{"compound": "ullmannite-type IrSbS", "method": "HSE", "computed band-gap energy [eV]": 2.3}
{"compound": "Zn2SSe", "space_group": "R3m", "method": "GGA-PBEsol", "computed band-gap energy [eV]": 1.4}